[one-shot HSE06 on r²SCAN+rVV10 orbitals and geometries] isolated slab with 6 metal-atom layers built from bulk ferroelectric Pca21 ZrO2 in the (001) orientation, polar axis c, 1×2 cell, with 2 × (OH⁻ added on the positive face and H⁺ added on the negative face), doped with 1 Hf for Zr per 53 Å² cell, dopants in the outermost cation layer at the polarization's positive face (remark: not checked against measurements; sensitive to the arrangement of H; the k-mesh can miss a band edge): ionization energy (IE) of the surface toward which the polarization points = 7.60 eV, ionization potential (IP) of the negative polar face = 6.64 eV, EA of the positively polarized surface = 2.27 eV, E_ea (negatively polarised face) = 1.30 eV, computed band gap (counting any surface states) = 5.34 eV
[one-shot HSE06 on r²SCAN+rVV10 orbitals and geometries] freestanding Hf0.5Zr0.5O2 membrane with (001) faces and 6 cation layers, derived from the monoclinic P21/c polymorph, Hf and Zr in alternate planes, 2×1 cell, bare, doped with 1 Ta for Hf and 1 N for O per 53 Å² cell, dopants in the second cation layer at the face with the lower vacuum level before doping (remark: not checked against measurements; the k-mesh can miss a band edge): surface ionization energy, face with the higher undoped-film vacuum level = 8.74 eV, IE on the side of the slab with the lower vacuum level before doping = 8.05 eV, electron affinity at the face with the higher pre-doping vacuum level = 3.50 eV, χ at the face whose vacuum level was lower before doping = 2.81 eV, computed band gap (counting any surface states) = 5.24 eV
[r²SCAN+rVV10] T-phase (P42/nmc) ZrO2 (101) film with 6 layers of metal ions and vacuum on both sides, indexed on a 3.6 × 3.6 × 5.2 Å cell, bare, doped with 2 Ga for Zr and 1 O vacancy per 45 Å² cell, dopants in the second cation layer (remark: not checked against measurements; the k-mesh can miss a band edge): dopant-side surface ionization potential = 6.94 eV, far-side ionization potential (IP) = 7.15 eV, surface electron affinity on the side of the slab closer to the dopants = 2.78 eV, electron affinity (E_vac − E_C), far face = 2.98 eV, computed band gap (counting any surface states) = 4.17 eV
[r²SCAN+rVV10] a free-standing (111) film of 6 cation layers cut from polar orthorhombic (Pca21) HfO2, polar axis c, with 1 × (OH⁻ added on the positive face and H⁺ added on the negative face), doped with 2 N for O and 1 O vacancy per 45 Å² cell, dopants in the outermost cation layer at the polarization's positive face (remark: not checked against measurements; includes a lasting rearrangement of the host; sensitive to the arrangement of H; the k-mesh can miss a band edge): ionization energy (IE) of the surface toward which the polarization points = 6.18 eV, ionization potential (IP) of the negative polar face = 5.59 eV, EA of the positively polarized surface = 2.16 eV, E_ea (negatively polarised face) = 1.56 eV, computed band gap (counting any surface states) = 4.03 eV
[r²SCAN+rVV10] c-ZrO2 (100) slab in vacuum (Fm-3m, 6 cation layers), with 1 H2O taken up on each face per 26 Å² cell (remark: not checked against measurements; the film left that phase as it relaxed, and what it became depends on the search; sensitive to the arrangement of H; the k-mesh can miss a band edge): energy from the valence band maximum to the vacuum level (average of both surfaces) = 6.83 eV, mean of the top- and bottom-surface EAs = 2.58 eV, computed band gap (counting any surface states) = 4.26 eV
[one-shot HSE06 on r²SCAN+rVV10 orbitals and geometries] T-phase (P42/nmc) Hf0.5Zr0.5O2 (101) film with 6 layers of metal ions and vacuum on both sides, indexed on a 3.6 × 3.6 × 5.2 Å cell, Hf and Zr in alternate planes, bare, doped with 1 Ba for Hf and 1 O vacancy per 45 Å² cell, dopants in the second cation layer (remark: not checked against measurements; the doped film is only metastable; the k-mesh can miss a band edge): dopant-side surface ionization potential = 7.23 eV, far-side ionization potential (IP) = 7.90 eV, surface electron affinity on the side of the slab closer to the dopants = 1.64 eV, electron affinity (E_vac − E_C), far face = 2.31 eV, computed band gap (counting any surface states) = 5.59 eV
[one-shot HSE06 on r²SCAN+rVV10 orbitals and geometries] self-standing CeO2(100) film of 6 cationic layers derived from the bulk Fm-3m fluorite structure, with 1 HCl taken up on each face per 29 Å² cell (remark: not checked against measurements; sensitive to the arrangement of H; the k-mesh can miss a band edge): energy from the valence band maximum to the vacuum level (average of both surfaces) = 8.40 eV
[one-shot HSE06 on r²SCAN+rVV10 orbitals and geometries] self-supporting (110)-cut sheet of tetragonal anatase (I41/amd) TiO2 made up of 12 layers of cations, with 3 H2O taken up on each face per 25 Å² cell (remark: this method missed its lab check; some molecules are loosely bound and turn easily; sensitive to the arrangement of H; the k-mesh can miss a band edge): bulk-based ionization potential (IP) of the surface with higher E_vac = 6.88 eV, ionisation energy from the bulk band edge (face with the lower vacuum level) = 6.82 eV
[one-shot HSE06 on r²SCAN+rVV10 orbitals and geometries] isolated slab with 6 metal-atom layers built from bulk ferroelectric Pca21 HfO2 in the (100) orientation, polar axis c, 1×2 cell, bare, doped with 2 Sc for Hf and 1 O vacancy per 51 Å² cell, dopants in the middle layers (remark: not checked against measurements; the doped film is only metastable; the k-mesh can miss a band edge): ionization energy of the surface with the higher vacuum level = 8.45 eV, surface ionization potential on the side where the vacuum level lies lower = 8.18 eV, depth of the conduction band minimum below the higher of the two surface vacuum levels = 3.21 eV, electron affinity (EA) on the lower-vacuum-level side = 2.94 eV, computed band gap (counting any surface states) = 5.24 eV